First-principles data

With r²SCAN, we obtain for F on O's site in amorphous InGaZnO4 of low density (4.75 g/cm³) (Fermi level at the conduction band minimum, against ½F2 and ½O2) (remark: a learned potential made the glass; not checked against measurements; some of its traps are shallow in r2SCAN, and may ionise in a larger cell) a standard deviation over sites of the formation energy (charge -1) of 0.49 eV.
Calculations on a vacancy of Si in ZrSiO4 (I41/amd) (charge -4) with r²SCAN yield a Bader charge of O (mean over 4 atoms 1.8 Å from the defect's centre) of -1.16 e, a Bader charge of Zr (mean over 2 atoms 2.7 Å from the defect's centre) of 2.71 e, a Bader charge of O (mean over 4 atoms 3.4 Å from the defect's centre) of -1.49 e, a Bader charge of Zr (mean over 4 atoms 3.5 Å from the defect's centre) of 2.66 e, a Bader charge of O (mean over 2 atoms 3.6 Å from the defect's centre) of -1.49 e and a Bader charge of Si (one atom 3.6 Å from the defect's centre) of 3.19 e.
With HSE06 on r²SCAN geometries, we obtain for an In atom (bonded to 6 O; 3.05 Å from the defect) at interstitial H (charge -1; as H on metal; nearest metals In at 1.8 Å, Zn at 2.1 Å, In at 2.6 Å, Zn at 2.8 Å and In at 3.0 Å) in In-Ga-Zn oxide (amorphous, 4:1:1 metal atomic ratio) (remark: such values missed their lab check, which had only other elements; a learned potential made the glass; usually not the lowest form at this charge) a quadrupole coupling C_Q of ¹¹⁵In of -172 MHz.
Calculations on CaAu4Cd2 (I4/mmm) (r2SCAN structure) with LAK + Boltzmann transport with a constant mean free path (remark: not checked against measurements) yield a transverse orbital magnetoresistance Δρ/ρ (averaged over three axes, with field times mean free path at 100 T nm) of 3.4 %, a transverse orbital magnetoresistance Δρ/ρ (averaged over three axes, with field times mean free path at 1000 T nm) of 63 %, a longitudinal orbital magnetoresistance Δρ/ρ (averaged over three axes, with field times mean free path at 100 T nm) of 2.3 % and a longitudinal orbital magnetoresistance Δρ/ρ (averaged over three axes, with field times mean free path at 1000 T nm) of 27 %.
With r²SCAN, we obtain for the vacancy-arsenic pair (V_{Si}–As_{Si}) in CaF2-type CoSi2 (in the lowest form on its migration path) (remark: a rival form or path lies close; not checked against measurements) a lowest principal value of the elastic dipole (positive if it expands the crystal) of -3.4 eV, a middle principal value of the elastic dipole (positive if it expands the crystal) of -3.3 eV and a highest principal value of the elastic dipole (positive if it expands the crystal) of 0.0 eV.
Calculations on SiMe3F adsorbed on bare Mo(110) (coverage 0.89 per nm², intact) with rev-vdW-DF2 (remark: at best metastable, as a reacted form is lower in r2SCAN+rVV10) yield a shortest bond from adsorbate F to surface Mo of 2.37 Å.
Calculations on wurtzite AlN co-doped with Be (12.5% of cation sites) and Ti (12.5% of cation sites) (stress-free, one quasi-random Al36Be6Ti6N48 cell) with HSE06 (remark: the same calculation in r2SCAN+rVV10 missed its lab check) yield an electromechanical coupling kt² of 12.8 %.
Calculations on the reaction C5HF6O2* + H2 → Hhfac + H* at a full inhibitor layer of hexafluoroacetylacetone (enol) (bound by Hhfac → C5HO2F6* + ½ H2; 2.0 per nm²) on bare W(110) surface (1.48 nm² cell, gas at 10 Pa) with transition-state theory on optB88-vdW//r²SCAN+rVV10 (remark: r2SCAN+rVV10 missed its lab check on layers' densities and losses; the adsorbed molecule has a nearly broken bond) yield a Arrhenius activation energy of the reaction from the adsorbed state (250 °C) of 1.25 eV and a log10 of the rate constant of the reaction from the adsorbed state in s⁻¹ (250 °C) of 0.6.